HSE06 run on Mg2ZnO3 in Immm, (001) slab, 4.5 Å slab finished: IP = 4.7 eV
LDA run on MgZnO2 in I41/amd, (001) slab, 8.6 Å slab finished: IP = 5.0 eV
HSE06@PBE run on Ge2NBr in Pmn21, sheet, 2 layers finished: IP = 5.5 eV
PBEsol run on In2Ga3P5 in R3m, (11-20) slab, 5.9 Å slab finished: IP = 5.3 eV
r²SCAN run on Bi2O3 (bismuth sesquioxide) in R-3c, (0001) slab, 4.6 Å slab finished: IP = 4.8 eV
PBEsol run on Ga3AlP2As2 in Cm, (010) slab, 9.8 Å slab finished: IP = 5.2 eV
PBEsol run on BiSbSeTe2, sheet (remark: doubtful) finished: IP = 5.2 eV
PBE0@PBE run on SiH in P-3m1, nanosheet, N = 3 layers finished: IP = 5.9 eV
rVV10 run on molybdic anhydride-II in P21/m, nanosheet, N = 2 layers finished: IP = 8.5 eV [measured: MoO3 (Pnma): ionisation energy 9.5 eV]
LDA run on Al2PAs in R3m, (11-20) slab, 7.9 Å slab finished: IP = 5.7 eV
PBE run on Si3N4 (trisilicon tetranitride), film, in (0001) orientation,, around 7 Å in thickness finished: IP = 5.8 eV
HSE06@PBE run on InGaS2 in Pmn21, (100) surface, 5.7 Å film finished: IP = 6.2 eV